rhombohedral LaGaO3 (R-3c); r²SCAN; total magnetic moment per atom: 0.00 μB per atom
rhombohedral Al₇O₃N₅ (R3m, rhombohedral); r²SCAN; ΔE_f: -2.11 eV per atom
rhombohedral silver cadmium gallium telluride (Ag₃Cd₃Ga₁₁Te₂₀) (R3, rhombohedral), temperature: 300; Boltzmann equation in PET-MAD, on a structure that the potential relaxed and DFT didn't; off-diagonal share of the lattice thermal conductivity at room temperature in an MLIP-based BTE calculation: 54.60 %; 4ph share of the total scattering rate of heat-carrying phonons at room temperature (phonon BTE with an ML potential): 18.4 %; MFP below which phonons contribute 50% of κ_lat at room temperature (ML potential, BTE): 11.7 nm; phonon thermal conductivity along a at room temperature from the BTE with MLIP force constants: 0.19 W m⁻¹ K⁻¹; lattice thermal conductivity along the b axis at room temperature from the Boltzmann transport equation with a machine-learning potential: 0.19 W m⁻¹ K⁻¹; c-axis κ_lat at room temperature from Boltzmann transport with a machine-learned force field: 0.25 W m⁻¹ K⁻¹
TiTa2O6 (P42/mnm), temperature: 300; r²SCAN+U (remark: without scattering by spins); r2SCAN+U Boltzmann-transport lattice thermal conductivity κ_l along the highest-κ direction at room temperature: 8.85 W m⁻¹ K⁻¹; directionally averaged isotopically pure lattice thermal conductivity κ_lat at room temperature from the Boltzmann transport equation with r²SCAN+U: 8.18 W m⁻¹ K⁻¹; κ_L along a at room temperature (BTE, r2SCAN+U): 8.85 W m⁻¹ K⁻¹; lattice thermal conductivity along the b axis at room temperature (BTE, r2SCAN+U): 8.85 W m⁻¹ K⁻¹; lattice thermal conductivity along the c axis at room temperature (BTE, r2SCAN+U): 6.77 W m⁻¹ K⁻¹